DFT results

## ZrSnSe4 (space group P2/m), sheet, 2 layers
PBE+D3(BJ) results
work function: 5.83 eV

## AuCu<sub>2</sub>Ni<sub>6</sub>Sn<sub>3</sub>(10-10) surface (space group P-3m1), 7.3 Å thick layer
r2SCAN+rVV10 results
work function: 4.75 eV

## VPtSi, (110) film, about 8 Å thick (on the ordered crystal's own axes), with Nb for the outermost Si
vdW-DF-C09 results
work function: 3.99 eV

## hcp Tc (space group P63/mmc), (10-10) surface, 4.7 Å film
vdW-DF results
work function: 4.15 eV
lab value: Tc (P63/mmc): work function = 4.58 eV (polycrystal)

## Si<sub>4</sub>TaW(010) surface (space group Cmmm), 4.0 Å thick layer
PBEsol results
work function: 4.47 eV

## 1T-LiS<sub>2</sub>Ti(10-10) surface, 5.9 Å thick layer
PBEsol results
work function: 4.71 eV

## beta-Co(111) surface, 10.0 Å thick layer
RPBE results
work function: 3.72 eV
lab value: Co (fcc, Fm-3m): work function = 5 eV

## AlB2-type B<sub>2</sub>Zr(11-20) surface, 7.9 Å thick layer
r2SCAN+rVV10 results
work function: 4.04 eV
lab value: B2Zr (P6/mmm): work function = 3.6 eV (thermionic emission)

## orthorhombic CoP(001) surface, 5.5 Å thick layer
PBEsol results
work function: 5.25 eV

## CoOPdSe(11-20) surface (space group R3m), 6.3 Å thick layer
LDA results
work function: 5.26 eV

## As<sub>2</sub>Nb(010) surface (space group C2/m), 6.8 Å thick layer
PBE results
work function: 4.47 eV

## AuCdSn<sub>2</sub>(10-10) surface (space group P-3m1), 3.9 Å thick layer
PBE results
work function: 4.21 eV

## 1T-Se<sub>2</sub>Ti, freestanding sheet, layer number N = 1
PBE+D3(BJ) results
work function: 5.28 eV

## ordered CoGe<sub>0.5</sub>Si<sub>0.5</sub>(001) surface (space group P2<sub>1</sub>), 9.1 Å thick layer
r2SCAN results
work function: 4.57 eV

## Al<sub>4</sub>CuIr(100) surface (space group I422), 9.0 Å thick layer
PBEsol results
work function: 4.25 eV

## Ni2GeSi (space group Pmm2), (110) surface, 9.1 Å film
r2SCAN results
work function: 4.74 eV

## AuLa(010) surface (space group Cmcm), 22.7 Å thick layer
r2SCAN results
work function: 2.73 eV

## FeB-type SiZr(010) surface, 3.8 Å thick layer
r2SCAN results
work function: 3.90 eV

## C40 MoSi<sub>2</sub>(0001) surface, 6.6 Å thick layer
revPBE results
work function: 4.03 eV
lab value: MoSi2 (I4/mmm): work function = 4.73 eV

## rock-salt NTi(110) surface, 10.3 Å thick layer
LDA results
work function: 3.50 eV
lab value: NTi (Fm-3m): work function = 4.7 eV

## ζ-Fe2N-type CW<sub>2</sub>(010) surface, 6.0 Å thick layer
PBEsol results
work function: 4.47 eV
lab value: CW2 (phase not stated): work function = 4.58 eV (Richardson value, A = 190 A/cm2K2, thermionic emission)

## CuSnS2 (space group P4mm), sheet, 2 layers
LDA results
remark: doubtful
work function: 5.75 eV

## half-Heusler FeSbTi(110) surface, 4.2 Å thick layer
BLYP results
work function: 3.45 eV

## HfSiTa(010) surface (space group Pnma), 5.4 Å thick layer
PBEsol results
work function: 3.85 eV